Within TASK, Mg2VN3 [Cmc21] is found to have a calculated TASK band gap indirectness (E_dir − Eg) of 0.32 eV. Within TASK, alpha-Al₄SiC₄ is found to have a calculated TASK band gap indirectness (E_dir − Eg) of 0.71 eV. rhombohedral Y₃ScS₆ [R3] was studied in TASK, where its calculated TASK band gap indirectness (E_dir − Eg) equals 0.20 eV. Within TASK, tetragonal Li₂BeSiS₄ [I4̄] is found to have a calculated TASK band gap indirectness (E_dir − Eg) of 0.00 eV. monoclinic Ag₂MgSiSeS₃ [Cm] was studied in TASK, where its calculated TASK band gap indirectness (E_dir − Eg) equals 0.09 eV. Within TASK, AgZnPS4 [Pna21] is found to have a calculated TASK band gap indirectness (E_dir − Eg) of 0.09 eV. cubic RhAsS [P2₁3] was studied in TASK, where its calculated TASK band gap indirectness (E_dir − Eg) equals 0.34 eV. Within TASK, chalcopyrite BeSnP₂ is found to have a calculated TASK band gap indirectness (E_dir − Eg) of 0.22 eV. Within TASK, MgZn4Se5 [P3m1] is found to have a calculated TASK band gap indirectness (E_dir − Eg) of 0.00 eV. Within TASK, cubic K₄GeSe₄ [P4̄3n] is found to have a calculated TASK band gap indirectness (E_dir − Eg) of 0.01 eV. Within TASK, cubic BAs is found to have a calculated TASK band gap indirectness (E_dir − Eg) of 1.90 eV. Within TASK, dimorphite (As4S3) [Pnma] is found to have a calculated TASK band gap indirectness (E_dir − Eg) of 0.00 eV.